Simulation summary

Formula; Symmetry; Functional; Result
Y2Fe3Ir2B4; Fmmm; r²SCAN + spin-orbit coupling; "yttrium orbital moment m_orb for S ∥ c -0.010 μ_B; orbital magnetic moment of yttrium with spins along the b axis -0.008 μ_B"
FeNi2P; Pnma; r²SCAN + spin-orbit coupling; "iron orbital moment m_orb for S ∥ c 0.056 μ_B; phosphorus orbital moment m_orb for S ∥ c 0.000 μ_B; orbital magnetic moment of iron with spins along the b axis 0.041 μ_B; orbital magnetic moment of nickel with spins along the b axis 0.007 μ_B; orbital magnetic moment of phosphorus with spins along the b axis -0.002 μ_B"